C18H8N4O2 (space group C2/m), P = 0.5 GPa / DD-r2SCANH / calculated minimum direct band gap: 3.845 eV